amorphous-phase InGaZnO4, O atom (bonded to 3 Ga and 1 Zn; 2.93 Å from the defect) at an O vacancy (charge +2; the missing O was bonded to 1 In, 1 Ga and 2 Zn; nearest metals Ga at 2.0 Å, Zn at 2.1 Å, Zn at 2.2 Å, In at 2.4 Å and Ga at 3.5 Å); r²SCAN (remark: not checked against measurements; a learned potential made the glass; without the cell's charged background, about 0.2 eV higher per unit of positive charge; with the core hole its sign may differ); initial-state contribution to the O 1s binding energy shift from the average over O atoms in the defect-free film: 0.33 eV; ΔEB(O 1s, initial state) with respect to the same site in the defect-free cell: 0.10 eV